Calculated properties

hydroxylated monoclinic ZrO$_{2}$ (-111) facet with 4.5 μ-OH groups per nm², C atom (bonded to 3 H and N; one of 6 alike) of intact adsorbed SiH(NMe2)3, coverage 0.75 per nm²; HSE06 ΔSCF on r2SCAN+rVV10 geometries (remark: its lab check passed, but had no case like this; a bond of the surface opens); C 1s core-level binding energy (CLBE, from the surface's pre-adsorption vacuum level, aligned to one measured peak) 290.58 eV
cubic Co [Fm-3m], suspended 0.99 nm diameter [110]-oriented nanowire, 18 atoms per repeat; RPBE on rescaled PBEsol geometries (remark: a lower magnetic state may have been missed); N(E$_{F}$) 1.04 states/(eV atom)
gas-phase oxidative-addition pathway from RhCl(CO) + H$_{2}$S to RhH(SH)Cl(CO); PW6B95-D3(BJ)//ωB97X-D3(BJ) (remark: the same calculation in ωB97M-V missed its lab check on activation energies); ΔH‡ (298 K, singlet path, vs. separated reactants) -70.0 kJ mol⁻¹
silicon dangling bond back-bonded to three carbon atoms near the interface of Al$_{2}$O$_{3}$ with the (0001) face of 4H-SiC, 0.8 Å into the 4H-SiC from interface 1, the Si face, (0001), of 4H-SiC against Al2O3, total charge 0, reaction: Si-H → H in one of that atom's back bonds; r2SCAN (remark: one path at one site in one model; only H's modes are counted; the same calculation in HSE06 missed its lab check); zero-point energy correction to the forward activation energy, with hydrogen -0.058 eV; zero-point energy contribution to the forward reaction barrier for deuterium -0.041 eV; zero-point energy correction to the reverse barrier for hydrogen -0.086 eV; ΔZPE‡_rev (D) -0.061 eV; ZPE correction to the reaction energy (H) 0.028 eV; zero-point energy correction to the reaction energy, with deuterium 0.020 eV